First-principles data

optB86b-vdW on r²SCAN geometries predicts that vanadium diffusion via vacancies in titanium disilicide in Cmcm, no. 63 (on Ti's site, paired with a vacancy of Ti, axes a < c < b) (remark: not checked against measurements; an upper bound; activation energies built on it missed their lab check) has a migration barrier (along [001]) of 4.71 eV, a upper bound on the migration barrier (within the (010) plane) of 5.32 eV, a upper bound on the migration barrier (in all three dimensions) of 6.39 eV and a top of the highest hop in which the guest moves (above the lowest guest-vacancy pair) of 4.59 eV.

PBEsol on r²SCAN geometries predicts that Zn diffusion via vacancies in rhodium aluminide in Pm$\bar{3}$m, no. 221 (on Rh's site, paired with a vacancy of Rh) (remark: not checked against measurements; an upper bound; activation energies built on it missed their lab check) has a migration barrier (in all three dimensions) of 3.51 eV and a top of the highest hop in which the guest moves (above the lowest guest-vacancy pair) of 1.22 eV.

r²SCAN gives Rh diffusion via vacancies in molybdenum disilicide in I4/mmm, no. 139 (starting from Rh on Si's site and a vacancy of Si, whose lowest pair has Rh moved to Mo's site) (remark: not checked against measurements; an upper bound; activation energies built on it missed their lab check) a migration barrier (within the (001) plane) of 1.42 eV and a upper bound on the migration barrier (in all three dimensions) of 3.40 eV.

r²SCAN predicts that Ta diffusion via vacancies in platinum dialuminide in Fm$\bar{3}$m, no. 225 (on Al's site, paired with a vacancy of Al) (remark: not checked against measurements; activation energies built on it missed their lab check) has a migration barrier (in all three dimensions) of 1.47 eV and a top of the highest hop in which the guest moves (above the lowest guest-vacancy pair) of 1.47 eV.

RPBE on r²SCAN geometries predicts that V migration by the interstitial mechanism in TiB2 in P6/mmm (remark: not checked against measurements) has a migration barrier (within the (001) plane) of 0.71 eV and a migration barrier (in all three dimensions) of 2.41 eV.

RPBE on r²SCAN geometries predicts that Zr migration by the vacancy mechanism in NbAl3 in I4/mmm (on Al's site, paired with a vacancy of Al) (remark: not checked against measurements; activation energies built on it missed their lab check) has a migration barrier (within the (001) plane) of 1.29 eV, a upper bound on the migration barrier (in all three dimensions) of 1.72 eV and a top of the highest hop in which the guest moves (above the lowest guest-vacancy pair) of 1.29 eV.

PBEsol predicts that N interstitial diffusion within the plane of the Σ5 (310)[001] symmetric tilt GB in CsCl-type RuAl (remark: not checked against measurements) has a migration barrier (along [001]) of 0.88 eV, a migration barrier (along [1-30]) of 2.07 eV, a migration barrier in the easiest direction minus the bulk's of -0.92 eV and a migration barrier in the easiest direction minus the bulk's, plus the segregation energy of -1.61 eV.

RPBE on r²SCAN geometries predicts that Cd diffusion via vacancies in purple gold in Fm$\bar{3}$m, no. 225 (on Al's site, paired with a vacancy of Al) (remark: not checked against measurements; activation energies built on it missed their lab check) has a migration barrier (in all three dimensions) of 0.89 eV and a top of the highest hop in which the guest moves (above the lowest guest-vacancy pair) of 0.55 eV.

r²SCAN gives diffusion of the Co vacancy along the Σ11 (113)[1-10] symmetric tilt grain boundary in fluorite CoSi2 (remark: not checked against measurements; may depend on the cell's width) a migration barrier (along [33-2]) of 3.45 eV, a migration barrier in the easiest direction minus the bulk's of -0.57 eV and a migration barrier in the easiest direction minus the bulk's, plus the segregation energy of -2.31 eV.

PBEsol on r²SCAN geometries gives Li interstitial migration in niobium disilicide in P6$_{2}$22, no. 180 (remark: not checked against measurements) a migration barrier (along [100]) of 1.21 eV, a migration barrier (in all three dimensions) of 1.47 eV and a solution energy at the highest saddle (against bulk Li) of 3.60 eV.

r²SCAN gives Sn migration by the interstitial mechanism in Nb4N3 in I4/mmm (remark: not checked against measurements) a migration barrier (within the (001) plane) of 2.91 eV, a upper bound on the migration barrier (in all three dimensions) of 3.84 eV and a solution energy at the highest saddle (against bulk Sn) of 10.48 eV.

optB86b-vdW on r²SCAN geometries gives In migration by the vacancy mechanism in TaB2 in P6/mmm (on Ta's site, paired with a vacancy of Ta) (remark: not checked against measurements; activation energies built on it missed their lab check) a migration barrier (within the (001) plane) of 5.55 eV, a upper bound on the migration barrier (in all three dimensions) of 7.93 eV and a top of the highest hop in which the guest moves (above the lowest guest-vacancy pair) of 0.76 eV.

RPBE predicts that Cr migration by the vacancy mechanism in Ag in Fm-3m (path: the lowest for long-range travel, on Ag's site, paired with a vacancy of Ag) has a migration barrier of 0.66 eV.

r²SCAN predicts that Mg interstitial migration in pentatitanium trisilicide in P6$_{3}$/mcm, no. 193 (remark: not checked against measurements) has a migration barrier (along [001]) of 0.97 eV, a upper bound on the migration barrier (in all three dimensions) of 3.57 eV and a solution energy at the highest saddle (against bulk Mg) of 3.82 eV.

HSE06 on r²SCAN geometries predicts that Ag interstitial migration in tantalum mononitride in P$\bar{6}$2m, no. 189 (remark: not checked against measurements; a hybrid on so coarse a k-mesh is unreliable in a metal) has a migration barrier (within the (001) plane) of 3.27 eV.

RPBE on r²SCAN geometries gives Bi diffusion via vacancies in molybdenum phosphide in P$\bar{6}$m2, no. 187 (on Mo's site, paired with a vacancy of Mo) (remark: not checked against measurements; a structure wasn't relaxed in its final electronic state; a saddle isn't fully relaxed; an upper bound; activation energies built on it missed their lab check) a migration barrier (within the (001) plane) of 3.81 eV and a top of the highest hop in which the guest moves (above the lowest guest-vacancy pair) of 1.33 eV.